Simulation summary

| Crystal | Symmetry | Theory | Result |
|---|---|---|---|
| La₃PdGa₁₀ | Pmmm | r²SCAN | NN Ga–Ga separation 2.44 Å; nearest-neighbour bond length d(Pd–Ga) 2.56 Å; nearest-neighbour bond length d(La–Ga) 3.25 Å |
| LaMgAu₄Sn₂ | R3̄m | r²SCAN | average La Bader charge 1.63 e; average Mg Bader charge 1.64 e; average Au Bader charge -1.02 e; average Sn Bader charge 0.41 e |
| NiPdTe₄ | P2/m | r²SCAN+rVV10 | interband contribution to ε2 at 0.5 eV 91; interband contribution to ε2 at 0.75 eV 61; interband contribution to ε2 at 1 eV 44; interband contribution to ε2 at 1.25 eV 40; interband contribution to ε2 at 1.5 eV 36; interband contribution to ε2 at 2 eV 20 |
| CsRu(SO4)2 | R-3 | r²SCAN | formation energy relative to the convex hull 0.0 meV/atom; atomisation energy per atom 4.47 eV atom⁻¹; density ρ 3.92 g/cm^3 |